First-principles data

Compound	Space group	System	Theory	Remark	Result
the reaction CH3N(CH3)CH2CNCH3* → CH3NCCH2* + N(CH3)2* on Si-terminated CoSi2(111)	-	-	harmonic transition-state theory on optB88-vdW//rev-vdW-DF2	the same calculation in rev-vdW-DF2 missed its lab check on barriers	log10 of the forward rate constant in s⁻¹ at 200 °C 6.9; log10 of the forward rate constant in s⁻¹ at 300 °C 8.1; log10 of the forward rate constant in s⁻¹ at 400 °C 9.0; log10(k_rev/s⁻¹) at 300 °C, per site at unit coverages 4.0
amorphous form of In₂O₃	-	O atom (bonded to 3 In; 2.04 Å from the defect) at interstitial H (charge +1; as a hydroxyl; nearest metals In at 2.5 Å, In at 2.6 Å, In at 2.9 Å, In at 3.1 Å and In at 3.3 Å)	HSE06 on r2SCAN geometries	such values missed their lab check; a learned potential made the glass; the structure isn't a minimum in HSE06; the sign means little, as η is near 1	¹⁷O quadrupolar coupling constant C_Q 4.98 MHz
zinc-blende indium(III) phosphide	No. 216	Mn_In defect, with the pure elements as reservoirs	HSE06 hybrid DFT	a hybrid suits this metal reservoir poorly; not checked against measurements	formation energy (EF = Eg/2) -0.25 eV; equilibrium charge state for a mid-gap Fermi level -1 e; formation energy in the 0 charge state with the Fermi level at the valence band maximum 0.23 eV; formation energy in the -1 charge state with the Fermi level at the valence band maximum 0.46 eV
gaseous Fe(CO)4(NH3)	-	-	ωB97M-V//PBE0-D3(BJ)	-	ground-state spin multiplicity 1